DFT results

At the PET-OMat-S (machine-learned potential) level, AlAs6Ga5 [Cm] shows a frequency of the lowest Γ-point optical mode (negative values denote imaginary frequencies) of 55.85 cm^-1.
At the MACE-MPA-0 (machine-learned potential) level, Co8Nb3Ta [P-4m2] shows a frequency of the lowest Γ-point optical mode (negative values denote imaginary frequencies) of 66.06 cm^-1.
At the GGA-PBEsol level, MoW [Cmmm] ((001) in-plane biaxial strain of -3%) shows a frequency of the lowest Γ-point optical mode (negative values denote imaginary frequencies) of 143.9 cm^-1.
At the LDA level, KO3Ta [Pm-3m] (+3% [110] uniaxial strain) shows a frequency of the lowest Γ-point optical mode (negative values denote imaginary frequencies) of -35.96 cm^-1, a mean electronic dielectric constant ε_∞ of 5.515 and a directionally averaged long-wavelength refractive index of 2.348. In experiments on unstrained KO3Ta (Pm-3m), the electronic permittivity is 4.592. In experiments on unstrained KO3Ta (cubic perovskite, Pm-3m), the refractive index is 2.24 (single crystal, paraelectric phase).
At the PBE+D3(BJ) level, PtSTe [R3m] shows a frequency of the lowest Γ-point optical mode (negative values denote imaginary frequencies) of 96.73 cm^-1.
At the Stillinger-Weber (force field) level, Cd4Te3Se [P-43m] (-1.5% biaxial strain in the (111) plane) shows a frequency of the lowest Γ-point optical mode (negative values denote imaginary frequencies) of 76.26 cm^-1.
At the GGA-PBE level, Br3Cl3Cs2Te [R3m] shows a frequency of the lowest Γ-point optical mode (negative values denote imaginary frequencies) of 24.79 cm^-1.
At the r²SCAN level, O2Rb2Sn [P212121] ((001) in-plane biaxial strain of -1.5%) shows a frequency of the lowest Γ-point optical mode (negative values denote imaginary frequencies) of 33.59 cm^-1.
At the rev-vdW-DF2 level, moncheite (PtTe2) shows a frequency of the lowest Γ-point optical mode (negative values denote imaginary frequencies) of 100.2 cm^-1.
At the GFN1-xTB (tight binding) level, SnSi7C8 [Pm] shows a frequency of the lowest Γ-point optical mode (negative values denote imaginary frequencies) of 108.6 cm^-1.
At the PET-OMat-S (machine-learned potential) level, CdCu2GeNi2 [P-6m2] shows a frequency of the lowest Γ-point optical mode (negative values denote imaginary frequencies) of -42.76 cm^-1.
At the rigid-ion Morse (force field) level, Cu2O [Pn-3m] shows a frequency of the lowest Γ-point optical mode (negative values denote imaginary frequencies) of -32.60 cm^-1.
At the GGA-PBE level, Al2AsSb [P-4m2] shows a frequency of the lowest Γ-point optical mode (negative values denote imaginary frequencies) of 80.86 cm^-1.
At the PET-OMAD-S (machine-learned potential) level, NbTa [R-3m] shows a frequency of the lowest Γ-point optical mode (negative values denote imaginary frequencies) of -63.32 cm^-1.
According to PBE+D3(BJ), 1T-Se2Ti (pressure: 4.5 GPa) has a frequency of the lowest Γ-point optical mode (negative values denote imaginary frequencies) of 147.7 cm^-1.
At the GGA-PBEsol level, Al6NbTa [Cmmm] ((010) in-plane biaxial strain of -0.75%) shows a frequency of the lowest Γ-point optical mode (negative values denote imaginary frequencies) of 147.1 cm^-1.